1. TaNb2Si2Ge4 (P1): r2SCAN density of states within about 0.4 eV of the Fermi energy 0.305 states/eV per atom, arithmetic mean of the Voigt and Reuss shear moduli 128.3 GPa, Young's modulus (Voigt–Reuss–Hill average) 306.4 GPa, energy relative to the composition-weighted average of TaNb2Ge6 and TaNb2Si6 in their C222 forms 18.41 meV/atom, Poisson's ratio (Hill) 0.195, longitudinal wave speed c_L in a polycrystal 6.325 km s⁻¹
2. Sc4C2F3, nanosheet: r2SCAN+D3(BJ)-ATM density of states within about 0.4 eV of the Fermi energy 0.283 states/eV per atom